Computed values

Task: estimate the hybrid DFT (HSE06) result for a Se substitutional on S (Se_S) (next to 4 Sc) in Sc₅AgS₈ (space group I4̄m2) (1 out of 16).
Answer: calculated widest gap in the density of states around E_F 2.442 eV and calculated ε(lowest unoccupied) − ε(highest occupied) 2.442 eV

Task: estimate the HISS result for Nb3MoCo2Cu2 (space group P4mm).
Answer: near-Fermi-level density of states (DOS, window half-width ≈ 0.4 eV) 0.634 states/eV per atom

Task: estimate the optPBE-vdW result for a nanosheet of SnTiNb₂S₈ (space group Cm) (2 layers thick).
Answer: electron work function 5.99 eV

Q: What does r²SCAN+rVV10 give for a (110)-oriented surface of L21 ScNi₂Ga (slab thickness = 8.4 Å)?
A: The near-Fermi-level density of states (DOS, window half-width ≈ 0.2 eV) is 0.637 states/eV per atom.

Task: estimate the DFT (r2SCAN) result for La₂Pd₅Pt₃Al₆ (space group Pm) (remark: doubtful: two programs disagree under PBEsol).
Answer: index of refraction at 193 nm 1.636

Task: estimate the MACE-MPA-0 (machine-learned potential) result for a (112̄0)-oriented surface of Sr₂PtAl (space group R3m) (slab thickness = 6.5 Å).
Answer: surface energy σ 0.54 J m-2

Q: What does hybrid DFT (HSE06) give for the (110) surface of ScHfCo2 (space group P4/mmm) (4.4 Å film)?
A: The magnetic moment per atom is 0.21 Bohr magnetons per atom.

Q: What does r²SCAN+SOC give for Ti2PtPdGa2 (space group P-6m2)?
A: The near-Fermi-level density of states (DOS, window half-width ≈ 0.4 eV) is 0.634 states/eV per atom.

Task: estimate the hybrid DFT (HSE06) result for a (100)-oriented film of LaPtAuSi₂ (thickness ≈ 11 Å, indices referred to the ordered cell, Cu substituted for the outermost Au).
Answer: electron work function 4.00 eV

Q: What does DFT (r2SCAN) give for an Ir substitutional on Pt (Ir_Pt) in Ca₇CuPt₂O₁₂ (space group C2) (1 out of 4)?
A: The total magnetic moment per cell is 3 μ_B and the largest atomic spin magnetic moment is 0.624 μ_B.

Task: estimate the HSE06+D3(BJ) result for CaThBr6 (space group Pmma).
Answer: calculated minimum direct energy gap 3.249 eV

Task: estimate the DFT (r2SCAN) result for a N substitutional on C (N_C) (next to 3 Nb and 2 Ta) in ordered Ta₀.₅Nb₀.₅C (space group P6̄m2) (1 out of 16).
Answer: a-axis lattice constant 3.692 Å, c-axis lattice parameter 4.422 Å, average distance from the impurity site to the 5 nearest atoms 2.161 Å and per-atom volume change ΔV/V_0 -0.354 %

Task: estimate the hybrid DFT (HSE06) result for BaNiSiGe (space group Pm).
Answer: calculated energy band gap 0.00 eV

Task: estimate the hybrid DFT (HSE06) result for a (110)-oriented surface of MgSc₃Ru₂ (space group P4/mmm) (slab thickness = 6.8 Å).
Answer: electron work function 3.81 eV

Q: What does DFT (r2SCAN) give for a (010)-oriented surface of In₃P₂As (space group Cc) (slab thickness = 12.6 Å)?
A: The average distance from each atom to its closest neighbor is 2.553 Å, the z_max − z_min of the slab's atomic positions is 11.11 Å and the min. internuclear distance is 2.512 Å.

Task: estimate the DFT-PBEsol result for ZrTaO₄ (space group P1̄).
Answer: near-Fermi-level density of states (DOS, window half-width ≈ 0.4 eV) 0.464 states/eV per atom

Task: estimate the hybrid DFT (HSE06) result for Pt₂Cu₂Al (space group R3̄m).
Answer: near-Fermi-level density of states (DOS, window half-width ≈ 0.4 eV) 0.425 states/eV per atom

Q: What does DFT-PBEsol give for a neutral Sr-site vacancy (V_Sr) in SrHfZr₂N₄ (space group R3m) (32-atom cell, μ_i = μ_i(pure element))?
A: The E_form is 1.60 eV.

Q: What does DD-RSH-CAM give for KAgC₂ (space group P4₂/mmc)?
A: The calculated energy band gap is 5.12 eV.

Task: estimate the DFT-PBEsol result for a (100)-oriented surface of ordered Mg₀.₄Cd₀.₂Zn₀.₄Te (space group I4̄m2) (slab thickness = 4.4 Å).
Answer: surface energy σ 0.28 J m-2

Task: estimate the DFT-PBEsol result for ordered Hg₀.₅Zn₀.₅Se₀.₅Te₀.₅ (space group Pmn2₁).
Answer: near-Fermi-level density of states (DOS, window half-width ≈ 0.2 eV) 0.019 states/eV per atom

Q: What does hybrid DFT (HSE06) give for Sr8Bi3SbO2 (space group Amm2) (remark: doubtful: a reported test of magnetic order or of stability may not show what is said of it)?
A: The calculated energy band gap is 1.52 eV.

Q: What does vdW-DF3-opt1 give for a Nb substitutional on vanadium (Nb_V) in RbVN₂ (space group Fd3̄m) (Nb doping level: 6.25%)?
A: The calculated widest gap in the density of states around E_F is 0.611 eV and the calculated ε(lowest unoccupied) − ε(highest occupied) is 0.611 eV.

Q: What does PBEsol+DMFT give for neutral Hf on the Zr site (Hf_Zr) in Hf₂Zr₂VS₁₀ (space group C2/m) (30-atom simulation cell)?
A: The largest persistent d-electron local moment in the paramagnet is 1.030 μ_B and the largest instantaneous d-shell magnetic moment is 1.919 μ_B.

Q: What does DFT-PBEsol give for a (112̄0)-oriented surface of Sc₄Ir₃Ag (space group R3̄m) (slab thickness = 4.6 Å) (remark: doubtful)?
A: The near-Fermi-level density of states (DOS, window half-width ≈ 0.2 eV) is 0.604 states/eV per atom.

Task: estimate the DFT (r2SCAN) result for a (100)-oriented surface of LiAg₃Cl₄ (space group I4̄2m) (slab thickness = 8.7 Å).
Answer: surface energy σ 0.31 J m-2

Task: estimate the DFT (r2SCAN) result for a (101̄0)-oriented surface of polonium (space group R3̄m) (slab thickness = 6.9 Å).
Answer: near-Fermi-level density of states (DOS, window half-width ≈ 0.2 eV) 0.419 states/eV per atom

Task: estimate the DFT-PBEsol result for Ni₈SnAs₂ (space group P1̄).
Answer: calculated energy band gap 0.00 eV

Task: estimate the hybrid DFT (HSE06) result for a Sb substitutional on Si (Sb_Si) in Li₂CdSiO₄ (space group Pmn2₁) (1 out of 4) (remark: doubtful: it includes the strain energy of another functional's geometry).
Answer: substitution energy E_sub 7.16 eV

Q: What does PBE0 give for HfZrS3Te (space group P2/m)?
A: The calculated widest gap in the density of states around E_F is 0.653 eV and the calculated ε(lowest unoccupied) − ε(highest occupied) is 0.653 eV.

Q: What does hybrid DFT (HSE06) give for K₂PdCd₂Cl₈ (space group C2/m)?
A: The calculated energy band gap is 3.44 eV.

Task: estimate the r²SCAN+rVV10 result for Te substituting for I in CaMn2I6 (space group P-31m) (1 in 18).
Answer: a-axis lattice constant 7.323 Å, c-axis lattice parameter 6.890 Å, average distance from the impurity site to the 3 nearest atoms 2.869 Å and per-atom volume change ΔV/V_0 -0.874 %